{"formula": "NaBBr4", "sg": "P21/m", "xc": "r²SCAN+rVV10", "theoretical least direct gap [eV]": 5.06}
{"formula": "caesium hexafluoroaluminate", "sg": "Fm-3m", "xc": "hybrid DFT (HSE06)", "theoretical least direct gap [eV]": 8.43, "density [g/cm³]": 4.41, "energy above competing phases [meV/atom]": 6}
{"formula": "LiLaSe2", "sg": "I4_1/amd", "xc": "hybrid DFT (HSE06)", "theoretical least direct gap [eV]": 2.65}
{"formula": "Pb2SnCl6", "sg": "P-62m", "xc": "r²SCAN+rVV10", "theoretical least direct gap [eV]": 2.50}